Calculated properties

Q: What does DFT-PBEsol give for Bi5 In1 Sr2 [I4/mmm, no. 139] (remark: without LO-TO splitting)?
A: The highest optical phonon frequency at Γ is 125 cm⁻¹.

Task: estimate the PET-MAD-S 1.6 (machine-learned potential) result for Ta1 W5 Zr4 [P4/mmm, no. 123].
Answer: Voigt–Reuss–Hill shear modulus 28.84 GPa, modulus of elasticity (Hill average) 80.85 GPa, C11 166.9 GPa, C12 148.6 GPa, C13 98.90 GPa and C33 208.6 GPa

Q: What does mBJ give for carbon disulphide [Cmce, no. 64]?
A: The reciprocal of the direction-averaged inverse hole effective mass is 2.342 mₑ and the median energy of optical transitions is 4.705 eV.

Q: What does BEEF-vdW give for BaV3O8 [C2/m] (+2% biaxial strain in the (001) plane)?
A: The spin polarization near the Fermi level is 90.43 % and the maximum site-projected spin moment is 0.863 μ_B.

Task: estimate the TPSS result for Ag2 Ge1 S3 Se1 Sr1 [P2_1, no. 4] (remark: doubtful: it includes the strain energy of another functional's geometry).
Answer: formation energy -0.7 eV atom⁻¹

Q: What does r2SCAN+D3(BJ) give for S1 Se3 Sn1 Ti1 [Cm, no. 8] (under biaxial strain of -1% in the (100) plane)?
A: The computed VBM–CBM gap is 0.0 eV.

Task: estimate the G0W0+BSE result for Cl [Cmce].
Answer: lowest direct exciton binding energy 2.283 eV, energy of the lowest optically active exciton 5.399 eV and index of refraction n at a wavelength of 589 nm accounting for electron-hole attraction 1.837

Task: estimate the DFT (LDA) result for Hf3ZrS8 [R-3m] (remark: doubtful: it includes the strain energy of another functional's geometry).
Answer: formation energy -1.8 eV atom⁻¹